Computed values

r²SCAN run on WCoP(001) surface (Pnma, no. 62), 13.4-Å-thick slab (remark: doubtful: the average over energy may be far from the value at the Fermi level itself, and can even change the other way) finished: density of states within about 0.2 eV of the Fermi energy = 0.623 states/eV per atom
GGA-PBEsol run on K5NaSb2 (P3m1) finished: Na3Sb–K3Sb mixing energy (P63/mmc endmembers as reference) = 20.11 meV atom⁻¹
r²SCAN run on YbTe (Fm-3m), (001) surface, 15.6 Å film (remark: 4f levels left out) finished: valence band maximum below the vacuum level = 4.86 eV
MS2 run on TaWAl10 (P312), neutral Ta-on-Al antisite (site 2 of 5), 36-atom cell, from the pure elements (remark: doubtful: it includes the strain energy of another functional's geometry) finished: defect formation energy = -0.37 eV
PBE+D3(BJ) run on SnVSe4 (C2/m, no. 12) finished: ΔE_f = -0.44 eV atom⁻¹
GGA-PBE run on rock-salt NbC (Fm-3m) (remark: doubtful: it includes the strain energy of another functional's geometry) finished: ΔE_f = -0.56 eV atom⁻¹; vs lab value: formation enthalpy = -134.9 kJ/mol (298 K)
SevenNet-0 (machine-learned potential) run on CdPbCs2Br5Cl (Pmmm, no. 47) finished: V/N = 38.8 A^3/atom
LDA run on CoIrGeSi(100) surface (P2_1, no. 4), 18.4-Å-thick slab finished: calculated band gap = 0.00 eV
r²SCAN run on 1T-PtSe2 (P-3m1), sheet, 3 layers finished: valence band maximum below the vacuum level = 4.81 eV
GGA-PBEsol run on Cu3InO2(0001) surface (R-3m, no. 166), 6.5-Å-thick slab finished: valence band maximum below the vacuum level = 4.79 eV
PET-OMat-S (machine-learned potential) run on L12 CuAu3(111) surface, 11.5-Å-thick slab finished: γ_surf = 0.79 J/m²
GGA-PBEsol run on hexagonal CuS(0001) surface, 13.7-Å-thick slab (remark: doubtful: it includes the strain energy of another functional's geometry) finished: γ_surf = 0.64 J/m²